First-principles data

Q: What does r2SCAN+rVV10 with HSE06 band edges give for a RuAl (110) (Pm-3m) contact to AlAsO4 (01-12) (P3_121) (remark: this method failed a lab check: a barrier's change between two metals on one substrate)?
A: The n-type Schottky barrier is 1.48 eV and the p-type Schottky barrier is 4.75 eV.

Q: What does r2SCAN+rVV10 with HSE06 band edges give for a PtCoO2 (0001) (R-3m) contact to TiO2 (101) (I4_1/amd) (remark: this method failed a lab check: a barrier's change between two metals on one substrate)?
A: The n-type Schottky barrier is 0.574 eV and the p-type Schottky barrier is 3.02 eV.

Q: What does r2SCAN+rVV10 with HSE06 band edges give for Fm-3m TaN(100) on P-43m Cu3VSe4(110) (remark: this method failed a lab check: a barrier's change between two metals on one substrate)?
A: The n-type Schottky barrier is 0.565 eV and the p-type Schottky barrier is 1.13 eV.

Task: estimate the r2SCAN+rVV10 with HSE06 band edges result for a LaMg (100) (Pm-3m) contact to CaMg2Sb2 (0001) (P-3m1) (remark: this method failed a lab check: a barrier's change between two metals on one substrate).
Answer: n-type Schottky barrier 0.0524 eV and p-type Schottky barrier 1.12 eV

Task: estimate the r2SCAN+rVV10 with HSE06 band edges result for a TiN (100) (Fm-3m) contact to ZnIn2Se4 (100) (I-4) (remark: this method failed a lab check: a barrier's change between two metals on one substrate).
Answer: n-type Schottky barrier 0.596 eV and p-type Schottky barrier 1.22 eV

Q: What does r2SCAN+rVV10 with HSE06 band edges give for monolayer GaS on Sb(0001) (remark: this method failed a lab check: a barrier's change between two contacts, against spectra)?
A: The n-type Schottky barrier is 0.591 eV and the p-type Schottky barrier is 2.68 eV.

Q: What does r2SCAN+rVV10 with HSE06 band edges give for a MoP2 (010) (Cmc2_1) contact to BaTiF6 (11-20) (R-3m) (remark: this method failed a lab check: a barrier's change between two metals on one substrate)?
A: The n-type Schottky barrier is 0.943 eV and the p-type Schottky barrier is 5.69 eV.

Task: estimate the r2SCAN+rVV10 with HSE06 band edges result for a Pd (100) (Fm-3m) contact to Bi2O2Se (112) (I4/mmm), fit 2 (remark: this method failed a lab check: a barrier's change between two metals on one substrate).
Answer: n-type Schottky barrier -0.172 eV and p-type Schottky barrier 1.12 eV

Q: What does r2SCAN+rVV10 with HSE06 band edges give for an Au (111) (Fm-3m) contact to MnPS3 (001) (C2/m), fit 2 (remark: this method failed a lab check: a barrier's change between two metals on one substrate)?
A: The n-type Schottky barrier is 0.774 eV and the p-type Schottky barrier is 2.21 eV.

Task: estimate the r2SCAN+rVV10 with HSE06 band edges result for an Ag (100) (Fm-3m) contact to BaHBr (001) (P4/nmm) (remark: this method failed a lab check: a barrier's change between two metals on one substrate).
Answer: n-type Schottky barrier 1.68 eV and p-type Schottky barrier 2.40 eV

Q: What does r2SCAN+rVV10 with HSE06 band edges give for an Os (0001) (P6_3/mmc) contact to B6P (10-11) (R-3m) (remark: this method failed a lab check: a barrier's change between two metals on one substrate)?
A: The n-type Schottky barrier is 1.63 eV and the p-type Schottky barrier is 1.57 eV.

Task: estimate the r2SCAN with HSE06 band edges result for LuSi/Ge (001).
Answer: n-type Schottky barrier 0.350 eV and p-type Schottky barrier 0.302 eV

Task: estimate the r2SCAN+rVV10 with HSE06 band edges result for a Sn (100) (I4_1/amd) contact to AlSb (110) (F-43m) (remark: this method failed a lab check: a barrier's change between two metals on one substrate).
Answer: n-type Schottky barrier 1.14 eV and p-type Schottky barrier 0.416 eV

Q: What does r2SCAN+rVV10 with HSE06 band edges give for Fm-3m Ir(100) on I4/mcm KN3(001) (remark: this method failed a lab check: a barrier's change between two metals on one substrate)?
A: The n-type Schottky barrier is 3.58 eV and the p-type Schottky barrier is 1.94 eV.

Task: estimate the r2SCAN+rVV10 with HSE06 band edges result for Pd(111) on Nb2O5(100) (B-type pentoxide structure).
Answer: n-type Schottky barrier 0.695 eV

Task: estimate the r2SCAN+rVV10 with HSE06 band edges result for a CrB (010) (Cmcm) contact to MgTiO3 (10-14) (R-3) (remark: this method failed a lab check: a barrier's change between two metals on one substrate).
Answer: n-type Schottky barrier 1.12 eV and p-type Schottky barrier 4.15 eV

Q: What does r2SCAN+rVV10 with HSE06 band edges give for P63/mmc Mo2GaC(0001) on Pmc21 InGaN2(100) [wurtzite (11-20)] (remark: this method failed a lab check: a barrier's change between two metals on one substrate)?
A: The n-type Schottky barrier is -0.153 eV and the p-type Schottky barrier is 1.75 eV.

Q: What does r2SCAN+rVV10 with HSE06 band edges give for a Ni3Sn4 (100) (C2/m) contact to Ca2Sn (001) (Pnma) (remark: this method failed a lab check: a barrier's change between two metals on one substrate)?
A: The n-type Schottky barrier is 0.539 eV and the p-type Schottky barrier is -0.160 eV.

Task: estimate the r2SCAN+rVV10 with HSE06 band edges result for a WC (10-10) (P-6m2) contact to NaO (10-10) (P-62m) (remark: this method failed a lab check: a barrier's change between two metals on one substrate).
Answer: n-type Schottky barrier 2.24 eV and p-type Schottky barrier 1.73 eV

Q: What does r2SCAN+rVV10 with HSE06 band edges give for Ru (0001)/Ga2O3 (100) (β-gallia structure)?
A: The n-type Schottky barrier is 0.613 eV.

Q: What does r2SCAN+rVV10 with HSE06 band edges give for a CuAl (001) (C2/m) contact to BaHfN2 (001) (P4/nmm) (remark: this method failed a lab check: a barrier's change between two metals on one substrate)?
A: The n-type Schottky barrier is 0.0809 eV and the p-type Schottky barrier is 2.06 eV.

Q: What does r2SCAN+rVV10 with HSE06 band edges give for Pm-3m VTc(111) on C2/c GdNbO4(010) (remark: this method failed a lab check: a barrier's change between two metals on one substrate; 4f levels left out)?
A: The n-type Schottky barrier is 0.785 eV and the p-type Schottky barrier is 4.40 eV.

Q: What does r2SCAN+rVV10 with HSE06 band edges give for K (110)/ZrO2 (101) (tetragonal zirconia structure)?
A: The n-type Schottky barrier is 0.358 eV.

Q: What does r2SCAN+rVV10 with HSE06 band edges give for a WN (0001) (P-6m2) contact to BaCO3 (100) (Pnma) (remark: this method failed a lab check: a barrier's change between two metals on one substrate)?
A: The n-type Schottky barrier is 2.57 eV and the p-type Schottky barrier is 3.70 eV.